crystal  theory  remark  result
R-3m NaHF2(01-12) on P21/c SrBiO3(010)  r2SCAN+rVV10  -  W_sep 0.62 J/m²; shortest interatomic distance across the interface 2.31 Å; interface dipole -0.05 eV
C2/m Ni3Sn4(001)/F-43m GaAs(100) interface  r2SCAN+rVV10 with HSE06 band edges  this method failed a lab check: a barrier's change between two metals on one substrate  Schottky barrier to the conduction band 1.02 eV; Schottky barrier to the valence band 0.29 eV
Fm-3m Cu(110) on F-43m InP(110)  r2SCAN+rVV10  this method failed a lab check: work of separation  W_sep 1.84 J/m²
film of Bi3Sc on a-Al2O3  r²SCAN  a learned potential made the glass; this method failed a lab check: effective work function on HfO₂  EWF 4.062 eV
interface of Al0.625Ga0.375As0.5P0.375Sb0.125 with ZnS0.3125Se0.5625Te0.125, (110) orientation, at the in-plane lattice constant of GaAs  HSE06 with spin–orbit coupling  this method failed a lab check: barrier for electrons  conduction band offset ΔE_c (positive if lower in Al0.625Ga0.375As0.5P0.375Sb0.125) -0.212 eV
TiRu on α-Ga2O3(0001)  r²SCAN  -  interface energy per unit area 0.01 J/m²
Ru(0001) on Mo2N(101) (anti-anatase structure)  r2SCAN+rVV10  this method failed its lab check  W_sep 4.13 J/m²; W_ad (capped at 2γ_metal) 4.13 J/m²; equilibrium contact angle 74 degrees
film of Hf3Al on a-HfSiO4  r²SCAN  a learned potential made the glass  electrode work function (WF) after interface cleavage 3.484 eV; unrelaxed work of separation 2.482 J/m²
R-3 Pd20Te7(01-12)/F-43m InSb(110) interface  r2SCAN+rVV10 with HSE06 band edges  this method failed a lab check: a barrier's change between two metals on one substrate  Schottky barrier to the conduction band 0.01 eV; Schottky barrier to the valence band 0.08 eV
Fm-3m NbC(100) on Cmc21 Rb2S3(110)  r2SCAN+rVV10  this method failed a lab check: work of separation  W_sep 0.46 J/m²
P21/c La2SiO5(10-1) covered by P41212 TeO2(100)  r2SCAN+rVV10 with HSE06 band edges  -  valence band offset ΔE_v (positive if lower in La2SiO5) 0.22 eV; conduction band offset ΔE_c (positive if lower in La2SiO5) -1.90 eV
Rh2Si on AlAs(110)  r2SCAN with HSE06 band edges  this method failed a lab check: a barrier's change between two contacts on one III–V crystal; this method failed a lab check: a barrier's change between two nitrides or other such compounds on Si or Ge  Schottky barrier to the conduction band 0.75 eV; Schottky barrier to the valence band 1.25 eV